DFT results

BaCaCo2Fe2O7 (P1) was studied in r2SCAN+U, where its Ba 5p orbital occupancy per atom equals 5.9, its occupied Ba 5p band center relative to the valence band maximum equals -12.25 eV, its Co 3d orbital occupancy per atom equals 7.2, its occupied Co 3d band center relative to the valence band maximum equals -2.86 eV, its Fe 3d orbital occupancy per atom equals 5.8 and its occupied Fe 3d band center relative to the valence band maximum equals -6.16 eV. Within r²SCAN, the sodium iridium arsenide NaIrAs (P4/nmm) is found to have an Ir 5d orbital occupancy per atom of 7.9, an EF-referenced center of mass of the occupied Ir 5d partial DOS of -3.59 eV, an As 4s orbital occupancy per atom of 1.7, an EF-referenced center of mass of the occupied As 4s partial DOS of -12.35 eV, an As 4p orbital occupancy per atom of 3.8 and an EF-referenced center of mass of the occupied As 4p partial DOS of -4.75 eV.